Simulation summary

gaseous tBu-dad, name: 1,4-di-tert-butyl-1,4-diazabutadiene / G0W0@ωB97X-D3(BJ)//ωB97X-D3(BJ) (remark: not checked against measurements) / vertical ionization energy from occupied level 18 (counted from the HOMO, degenerate levels as one) 21.4 eV / vertical ionization energy from occupied level 19 (counted from the HOMO, degenerate levels as one) 22.4 eV / vertical ionization energy from occupied level 20 (counted from the HOMO, degenerate levels as one) 24.9 eV / vertical ionization energy from occupied level 21 (counted from the HOMO, degenerate levels as one) 25.4 eV / vertical ionization energy from occupied level 22 (counted from the HOMO, degenerate levels as one) 28.1 eV / vertical ionization energy from occupied level 23 (counted from the HOMO, degenerate levels as one) 28.7 eV
gaseous BCl2(NHtBu), name: (tert-butylamino)dichloroborane / G0W0@ωB97X-D3(BJ)//ωB97X-D3(BJ) (remark: not checked against measurements) / vertical ionization energy from occupied level 18 (counted from the HOMO, degenerate levels as one) 22.8 eV / vertical ionization energy from occupied level 19 (counted from the HOMO, degenerate levels as one) 24.9 eV / vertical ionization energy from occupied level 20 (counted from the HOMO, degenerate levels as one) 25.1 eV / vertical ionization energy from occupied level 21 (counted from the HOMO, degenerate levels as one) 25.8 eV / vertical ionization energy from occupied level 22 (counted from the HOMO, degenerate levels as one) 28.6 eV